Q: What does HSE06 give for a (010) slab of barium strontium oxide BaSr4O5 (C2/m) (BaSr4O5 termination above BaSr4O5, from the bulk band edges)?
A: The conduction band minimum below the vacuum level is -0.08 eV.

Q: What does r2SCAN give for the (20-1) surface of Pb2(SO4)F2 (C2/c) (ending in O2F over Pb, from the bulk band edges)?
A: The conduction band minimum below the vacuum level is 2.34 eV.